- Ga atom dissolved interstitially in amorphous Ni60Nb40, initially placed in the largest voids and relaxed, averaged over sites: DFT-r2SCAN (remark: a learned potential made the glass) Bader effective charge of Ga at the easiest hop's saddle, positive for electron loss -0.11 e, volume enclosed by the zero-flux surfaces around Ga at the lowest-barrier hop's saddle point 13.6 Å³, local magnetic moment of Ga at the transition state of the lowest-barrier jump 0 μB, minimum Ga–neighbour separation at the saddle point of the most facile hop 2.26 angstrom
- Ga dangling bond (backed by three N) with added SH near the interface of Al2O3 on Al0.25Ga0.75N(0001), distance from interface 1 0.8 Å, within Al0.25Ga0.75N, (0001) Ga-face in contact with Al2O3: DFT-HSE06 (remark: one site in one model; the passivant also bonds to other atoms; the passivant doesn't stay bonded at the defect; the defect moves or rebonds away from this site; its depth differs with its charge; this method missed its lab check) A_iso(33S) of the atom with the highest spin population, q = +1 32.7 MHz
- Ba-doped polar orthorhombic Hf0.5Zr0.5O2 (Pca2₁) with Ba on 3.12% of cation sites and charge-compensating vacancies on 1.56% of O sites, -2% biaxially strained (001) film, disorder represented by a single Zr16Hf15BaO63 SQS, concerted polarization flip, polar and spacer layers exchanging roles: HSE06 on r2SCAN+rVV10 geometries calculated VBM–CBM gap (at the transition state) 5.40 eV
- monoclinic hafnium(IV) oxide, Pb-for-Hf substitution (Pb_{Hf}), -1 charge state, S = 1/2, symmetry close to C1: PBEsol on HSE06 geometries (remark: this charge is never the stable one) spin population summed over all Hf atoms 0.06 electrons, spin population summed over all O atoms 0.65 electrons, spin population summed over all Pb atoms 0.29 electrons